Mg_Si in CoSi(100) (Co/Si-terminated, site depth 4.4 Å)
functional: rev-vdW-DF2
height of Mg relative to the top atomic plane of the clean surface: -4.37 angstrom
off-center displacement of Mg: 0.03 angstrom
distance from the magnesium atom to its nearest cobalt neighbor: 2.43 angstrom
distance from the magnesium atom to its nearest silicon neighbor: 2.70 angstrom
Bader charge on Mg: 1.50 e
largest shift in a host atom's position: 0.15 angstrom

Mg_Al in the topmost plane of θ-CuAl₂(001) (Al termination)
functional: rev-vdW-DF2
remark: run without spin, though it may be magnetic
height of Mg relative to the top atomic plane of the clean surface: 0.40 angstrom
off-center displacement of Mg: 0.43 angstrom
distance from the magnesium atom to its nearest copper neighbor: 2.65 angstrom
distance from the magnesium atom to its nearest aluminum neighbor: 2.80 angstrom
Bader charge on Mg: 1.27 e
largest shift in a host atom's position: 0.10 angstrom